{"compound": "oxygen interstitial close to the amorphous Al₂O₃/amorphous InGaZn₄O₇ interface", "system": "at a depth of 1.4 Å in amorphous Al₂O₃ from interface 2, first shell of 2 Al + 1 In for defect charge +1 and 2 Al + 1 In for -2", "method": "HISS", "remark": "one site in one model; the defect moves or rebonds away from this site; its depth differs with its charge; the same calculation in HSE06 missed its lab check", "transition level above valence band of amorphous InGaZn4O7 (0/-2) [eV]": 1.98}
{"compound": "an O vacancy with added S near the interface of amorphous HfO2 on amorphous InGaZn4O7", "system": "0.2 Å into the amorphous HfO2 from interface 1", "method": "HISS", "remark": "one site in one model; one charge is only metastable; includes a wider rearrangement of the stack; the same calculation in HSE06 missed its lab check", "transition level above valence band of amorphous InGaZn4O7 (+4/+3) [eV]": 3.87, "transition level above valence band of amorphous InGaZn4O7 (+2/+1) [eV]": 3.43}